Simulation summary

Q: What does ωB97M-V/SMD//B3LYP-D4 give for the aqueous cleavage of the Si-O bond of SiH(OSiH3)2-OSiH3 (a cluster model of hydrogen silsesquioxane) by acid hydrolysis with H3O⁺ (3 additional explicit water molecules, 1 M etchant, associative mechanism) (remark: this method missed its lab check; probably too high, as the hydronium must stay beside the bond)?
A: The electronic energy of the reactant complex relative to the separated reactants is -25.6 kJ/mol, the electronic energy of the first transition state relative to the separated reactants (Si-O forms and H transfer) is 19.8 kJ/mol, the electronic energy of the first intermediate relative to the separated reactants (adduct) is 12.8 kJ/mol, the electronic energy of the second intermediate relative to the separated reactants (adduct) is 12.9 kJ/mol, the electronic energy of the second transition state relative to the separated reactants (Si-O breaks and H transfer) is 24.2 kJ/mol and the electronic energy of the product complex relative to the separated reactants is -12.5 kJ/mol.